Simulation summary

Sn6Si3Ge in R3m by PBEsol+D3 (remark: doubtful: it includes the strain energy of another functional's geometry) -> mixing enthalpy with respect to R3m Sn3Ge2 and R3m Sn3Si2 5.943 meV atom⁻¹
BaPt2Zn2 in I4/mmm, +3.38% shear strain between [100] and [001] by DFT (PBEsol) (remark: without LO-TO splitting) -> maximum zone-center phonon frequency (no LO-TO splitting) 175 cm⁻¹
Be2PN3 in Cmc21, -0.75% uniaxial strain along [001] by r2SCAN+D3(BJ)-ATM (remark: without LO-TO splitting) -> maximum zone-center phonon frequency (no LO-TO splitting) 1036 cm⁻¹
Mg2YNi2 in I4/mmm by AM05 -> enthalpy of formation -0.16 eV/atom
SrMg2Bi2 in I4/mmm, +2% biaxial strain in the (001) plane, other dimensions held by PBEsol+D3 -> frequency of the lowest Γ-point optical mode (negative values denote imaginary frequencies) 51.23 cm⁻¹
SnGe in C2/m, under an applied pressure of 2 GPa by DFT (PBEsol) -> frequency of the lowest Γ-point optical mode (negative values denote imaginary frequencies) 36.89 cm⁻¹
FeB-type TiSi in Pnma by DFT-LDA -> average volume per atom 14.2 Å3/atom
InGa5Sb6 in R3, -1% biaxial strain in the (0001) plane by DFT-LDA -> average volume per atom 28.3 Å3/atom
InGa3P2As2 in P3m1 by HSE06 hybrid DFT (remark: doubtful: it includes the strain energy of another functional's geometry) -> enthalpy of formation -0.41 eV/atom
WPtNi2 in I-4m2 by HSE06 hybrid DFT -> average DOS within approximately ±0.2 eV of the Fermi level 0.445 states/eV per atom, average vF 4.180 10⁵ m/s
IrCd2 in Fm-3m by PET-OMAD-S (machine-learned potential) (remark: without LO-TO splitting) -> maximum zone-center phonon frequency (no LO-TO splitting) 146 cm⁻¹
SrMgO2 in I4_1/amd by r2SCAN meta-GGA -> ρ 4.399 g cm⁻³, nearest-neighbor distance averaged over all atoms 2.128 angstrom, a-axis lattice constant 4.884 angstrom, lattice constant c 9.109 angstrom, ⟨dNN⟩ (Mg site, 6-fold coordination) 2.310 angstrom